Simulation summary

HSE06 hybrid DFT predicts that a neutral Pd-on-Zn antisite defect ($\mathrm{Pd_{Zn}}$) in Nb1 Pd5 Zn1 in P4/mmm, No. 123 (supercell size: 28 atoms, reference: pure elements) (remark: doubtful: it includes the strain energy of another functional's geometry) has an energy of formation of 2.39 eV.